Computed values

formula	symmetry	case	functional	remark	result
gas-phase protolysis Mo(CH2CHCH2)Cp(CO)2 + HBr → MoCpBr(CO)2 + CH3CHCH2	-	-	PBE0-D3(BJ)//ωB97X-D3(BJ)	the same calculation in ωB97M-V missed its lab check on activation energies	enthalpy barrier at 298 K with respect to the free reactants on the singlet potential energy surface 48.0 kJ mol⁻¹
a-GaZnO (Ga:Zn = 5:1)	-	O atom (neighbours Ga at 1.84 Å (which has 4 O), Ga at 1.87 Å (4 O), Ga at 1.93 Å (5 O)), defect-free, quenched sample 2, 1 eV broadening, energy scale calibrated to ZnO's measured peak	r²SCAN with a full core hole	not checked against measurements; a learned potential made the glass	peak absorption cross section at the oxygen K edge (1st peak out of 3) 1.07 Mb; O K-edge absorption cross section at the 2nd of 3 peaks 0.85 Mb; O K-edge absorption cross section at the 3rd of 3 peaks 0.44 Mb
β-Si3N4(0001) with 6.0 NH2 and 6.0 NH per nm²	-	reaction N-H* + AlH3(NEtMe2) → N-AlH2(NEtMe2)* + H2 (first ligand exchange), 1.50 nm² cell	r²SCAN+rVV10	-	hydrogen-hydrogen distance at the transition state for the bond the reaction forms 1.30 Å; TS bond length of the new Al-N bond 1.91 Å; TS bond length of the scissile N-H bond 1.13 Å; TS bond length of the scissile Al-H bond 2.44 Å; lower bound on the imaginary barrier frequency ω‡ 389 1/cm
zinc-blende GaAs	No. 216	Sn-N pair (Sn_Ga–N_As), in its lowest form at each charge	DFT-HSE06	-	relaxation volume (charge state -1, electron reservoir at the VBM) -10.4 Å³; relaxation volume in charge state -1 with the Fermi level at the conduction band minimum -29.3 Å³; change in formation energy per unit tensile biaxial strain in the (001) plane for charge state -1 with the Fermi level at the valence band maximum 54 meV/%; minimum ∂E_form/∂ε over orientations, uniaxial tension along [110] with lateral relaxation, charge state -1, Fermi level at Ev -29 meV/%; maximum strain derivative of the defect formation energy over orientations, uniaxial tension along [110], charge state -1, Fermi level at the VBM 82 meV/%
H-saturated Si(100)-2×1 (two H per dimer, one on each Si)	-	band of the Si-H stretch of SiH bonded to three Si (5 modes per cell) at the reacting site before the step Si-H* + Hf(MeCp)2Me(OMe) → Si-Hf(MeCp)2(OMe)* + CH4, 1.2 nm² cell	DFT-PBEsol	-	d_avg of the bonds involved in the stretching mode 1.506 Å
gas-phase dissociation Te(OH)(OtBu) → Te(OtBu) + OH	-	-	ωB97M-V//ωB97X-D3(BJ)	not checked against measurements	bond dissociation energy at 0 K 2.83 eV
TiSi	Pnma	randomly placed Ti atoms on Si sites, 12.0 per 100 lattice sites, or 24% of the Si sites, begun with parallel moments, atoms at rest, averaged over directions	PBEsol + Kubo-Greenwood	may be somewhat high, as the method gives the perfect crystal a resistivity too; the host has few or slow carriers, so it may be off severalfold; the lattice partly rebuilt itself on relaxing; a cell changed shape, which a film might not allow; relaxed without spin	ρ0↑ (↑ = spin parallel to the starting moments) 360 μΩ cm; ρ0↓ (↓ = spin antiparallel to the starting moments) 360 μΩ cm
HfC	No. 225	Os diffusion by exchange with a vacancy, on C's site, paired with a vacancy of C	RPBE on r²SCAN geometries	the same calculation in r2SCAN missed its lab check	activation energy for diffusion with a frozen-in vacancy concentration 1.91 eV
the aqueous cleavage of the Si-O bond of Si(OH)3-OPO(OH)2 (a cluster model of phosphosilicate glass) by OH⁻ with N(CH3)4⁺	-	3 further explicit waters, etchant at 1 mol/L, its parts already together, an alternative to the lowest path found, associative path	r²SCAN-D4/SMD//B3LYP-D4	this method missed its lab check	overall free-energy barrier ΔG‡ (25 °C, largest climb from the reactants or any earlier minimum) 52.1 kJ mol⁻¹
wurtzite GaN	P63mc	S on N's site next to a vacancy of Ga, in its lowest form at each charge	DFT-r2SCAN	not checked against measurements	charge-state transition level (0/-) referenced to the VBM 1.03 eV; pressure derivative of the (0/-1) level position above the valence-band maximum -2 meV/GPa; shift per unit pressure of the (0/-1) trap depth measured from the conduction band edge, EC − ET 37 meV/GPa
monolayer of MoS2, then modified (S replaced by 2 O: 2.9 per nm²)	-	recoil ejection of S from the surface, kick along the outward normal to the S atom, which has 4 S-Mo bonds to the surface and lies 2.17 Å below the highest atom, 1.40 nm² cell at 0 K, one trajectory after a recoil of 7.75 eV	r²SCAN molecular dynamics	-	mag. moment on the S (atomic spheres, 106.12 fs) 1.10 μB; mag. moment on the S (atomic spheres, 130.12 fs) 1.12 μB; mag. moment on the S (atomic spheres, 151.12 fs) 1.13 μB; mag. moment on the S (atomic spheres, 172.12 fs) 1.13 μB
TaI5* → TaI4* + I* over Al-terminated Al3Ta(110) in the presence of 5.0 C2H5 per nm²	-	1.4 nm² cell	harmonic transition-state theory on optB88-vdW//rev-vdW-DF2	the same calculation in rev-vdW-DF2 missed its lab check on clean surfaces' barriers; the layer rearranges into a higher form than its reference, and a lower one may exist; any barrier to entering the layer is left out; may be too fast, as any rise to the separated fragments isn't counted	log10 of the probability of reaction per impinging gas molecule at 300 °C, provided the layer does not block it -1.3
beta-Ga2O3	No. 12	Li-Zn pair (Li_i–Zn_Ga), charge 0, on the Ga site with 6 O at 1.94 to 2.07 Å, atom: Li with 4 O at 1.81 to 2.11 Å, 1 Zn at 2.25 Å and 1 Ga at 2.33 Å, part of the defect	DFT-r2SCAN	-	ground-state Bader charge of Li 0.82 e
amorphous In2O3	-	11 O atoms (those within 4 Å of the defect) at an O vacancy (charge +2; the missing O was bonded to 4 In; nearest metals In at 2.4 Å, In at 2.4 Å, In at 2.4 Å, In at 2.5 Å and In at 3.1 Å)	DFT-r2SCAN	not checked against measurements; a learned potential made the glass; without the cell's charged background, about 0.2 eV higher per unit of positive charge	average defect-induced change in the initial-state O 1s binding energy of the same atoms 0.25 eV
O vacancy with added 2 H near the interface of SiO2 on the polar faces of 4H-SiC (model 3)	-	0.8 Å into the amorphous SiO2 from interface 1, the Si face, (0001), of 4H-SiC against SiO2	DFT-HSE06	one site in one model; a metastable level; this method missed its lab check	ε(+2/+1) − E_VBM, 4H-SiC 1.38 eV; ε(+1/0) − E_VBM, 4H-SiC 0.36 eV
InAlP2	No. 115	Mo substituting for Al	DD-RSH-CAM	less sure for a partly filled d or f shell	charge-state transition level (+/0) referenced to the VBM 1.14 eV; charge-state transition level (+/0) under the CBM 1.24 eV; charge-state transition level (0/-) referenced to the VBM 1.72 eV; charge-state transition level (0/-) under the CBM 0.66 eV